DFT results

Crystal & Symmetry & Case & Functional & Remark & Isotropic hyperfine coupling A_iso of the ⁷³Ge nucleus [MHz] & Anisotropic ⁷³Ge hyperfine coupling constant b (A∥ = a + 2b) [MHz] \\
\hline
alpha-alumina & - & complex of a missing Al atom and a Ge substitutional on Al, charge -1, spin 1/2, about C1 symmetry, nucleus: Ge with 6 O at 1.84 to 1.95 Å, part of the defect, 7.94 Å from the atom with the most spin & PBEsol on HSE06 geometries & the isotropic part lacks core polarization & 0.21 & -0.01 \\
rutile germanium dioxide & - & Tc substitutional on Ge, charge +1, spin 1, about C2h symmetry, nucleus: Ge with 6 O at 1.87 to 1.95 Å, 3.48 Å from the atom with the most spin, mean of 2 alike & HSE06 hybrid DFT & the ground state is unsure; the isotropic part lacks core polarization & -2.45 & -0.20 \\
diamond-cubic Ge & Fd-3m & In on Ge's site next to a vacancy of Ge, at the measured lattice, charge 0, spin 1/2, about C2h symmetry, nucleus: Ge with 3 Ge at 2.45 to 2.49 Å and 1 In at 2.90 Å, 3.8 Å from the atom with the most spin, mean of 4 alike & r2SCAN on HSE06 geometries & probably depends on the cell's size; sensitive to the k-mesh; rough, as it's sensitive to the k-mesh; the isotropic part lacks core polarization & -6.28 & -1.22 \\
zinc blende Si₀.₅Ge₀.₅ & F4̄3m & complex of a P substitutional on Si and a P substitutional on Ge, an ordered alloy, charge +1, spin 1/2, about C3v symmetry, nucleus: Ge with 4 Si at 2.40 Å, 5.98 Å from the atom with the most spin, mean of 3 alike & PBEsol on HSE06 geometries & the isotropic part lacks core polarization & -10.5 & -0.49 \\
beta-Si3N4 & P63/m & Ge on Si's site next to Si on N's site, charge +2, spin 1/2, on the N site with 3 Si at a mean 1.74 Å, about Cs symmetry, nucleus: Ge with 5 N at 2.50 to 2.87 Å and 3 Si at 2.50 to 2.83 Å, part of the defect and with the most spin & PBEsol on HSE06 geometries & the isotropic part lacks core polarization & 11.5 & -19.3 \\